monoclinic Mo3Zr4 (C2/m) | PET-OMat-S (machine-learned potential) (remark: without LO-TO splitting) | highest Γ-point phonon frequency: 209 1/cm